* reaction Rh(acac)* + O* → Rh* + CH3C(O)2CHC(CH3)O* on Rh(111), acac: acetylacetonate: optB88-vdW//rev-vdW-DF2 (remark: this method puts whole depositions too far uphill) ΔrE for separately adsorbed species 1.10 eV
* CH3CH2C(a) → CH3CHC(a) + H(a) on TiN(100)-N/Ti: optB88-vdW//rev-vdW-DF2 (remark: not checked against measurements) ΔrE for separately adsorbed species 0.49 eV
* formation of Mo(NH)F* and H* from Mo(NH2)F* on the Mo/N-terminated β-Mo2N(001) slab: r2SCAN+rVV10//rev-vdW-DF2 (remark: this method puts whole depositions too far uphill) ΔrE for separately adsorbed species -0.19 eV
* the reaction NO* → N* + O* on Si-terminated C54-TiSi2(111): optB88-vdW//rev-vdW-DF2 (remark: not checked against measurements) ΔrE for separately adsorbed species -3.11 eV
* hydroxylated monoclinic HfO2(-111), with 2.3 terminal OH and 2.3 bridging OH per nm², reaction O-H* + SiMe3(NMe2) → O-SiMe3* + HNMe2 (first ligand exchange), 1.31 nm² cell: RPBE//r2SCAN+rVV10 (remark: not checked against measurements; other bonds change too) reaction energy with both reactants and products at infinite separation -0.36 eV, energy of reaction from isolated reactants to adsorbed products, before any product desorbs 0.13 eV, desorption energy E_des (gaseous product) -0.49 eV
* the reaction Al(CH3)2ClI* → Al(CH3)2I* + Cl* on Al-terminated Al3Ti(110): optB88-vdW//rev-vdW-DF2 (remark: this method puts whole depositions too far uphill; an adsorbate has partly split) ΔrE for separately adsorbed species 0.12 eV
* amorphous SiO2 surface bearing 4.1 OH groups per nm², reaction O-[C4H12NSi]* + HfCp2Me2 → O-Hf(C5H5)2Me* + [C4H12NSi]Me (HfCp2Me2 = bis(cyclopentadienyl)dimethylhafnium) at a full inhibitor layer of bis(dimethylamino)dimethylsilane (bound by SiMe2(NMe2)2 + H* → SiC4H12N* + C2H7N; 2.1 per nm²), 1.45 nm² cell: ωB97M-V//r2SCAN+rVV10 (remark: not checked against measurements; one patch of a glass that a learned potential made; the slab has a lower form) reaction energy before product desorption, relative to the separated reactants -1.11 eV, reaction energy to the fully separated products, referenced to the separated reactants -0.44 eV
* clean ruthenium (0001) surface, reaction HfCpCl3 → Hf(C5H5)Cl2* + Cl* (HfCpCl3 = trichloro(cyclopentadienyl)hafnium) at a full inhibitor layer of bis(dimethylamino)dimethylsilane (bound by SiMe2(NMe2)2 → SiC6H17N2* + ½ H2; 1.9 per nm²), 1.57 nm² cell: rev-vdW-DF2//r2SCAN+rVV10 (remark: not checked against measurements; the inhibitors move aside, over an unknown barrier) reaction energy before product desorption, relative to the separated reactants -0.91 eV